Within PBEsol, a Te atom occupying a vanadium lattice site in palmierite-type Sr3V2O8 (1 in every 4 substituted) is found to have an energy of substitution of 7.4 eV.
Within PET-OMat-S+D3(BJ) (machine-learned potential), a Si atom occupying a Ge lattice site (site 1 of 2) in YGe2NbO8 [I-4m2, no. 119] (1 in every 8 substituted) is found to have an energy of substitution of -3.4 eV.
Within PET-MAD-S 1.6 (machine-learned potential), La substituting for Nb (site 1 of 3) in NbSe2 [P-6m2] (1 in 12) (remark: doubtful: it includes the strain energy of another functional's geometry) is found to have an energy of substitution of -0.3 eV.
A P atom occupying a Si lattice site (site 7 of 7) in GeSi13 [Cm, no. 8] (1 in every 65 substituted) was studied in r2SCAN, where its energy of substitution equals 0.4 eV.